| Formula | Symmetry | Theory | Result |
|---|---|---|---|
| Pd₅LaP | P4/mmm | DFT (PBEsol) | elastic stiffness c33 219.3 GPa; elastic stiffness c44 24.01 GPa; polycrystalline Poisson's ratio ν (Hill average) 0.388; polycrystalline longitudinal sound velocity 4.443 km/s; vt (polycrystal) 1.900 km/s; θD from elastic constants 250.5 K |
| TaPt2Al | P4/mmm | HISS | calculated band gap Eg 0.00 eV |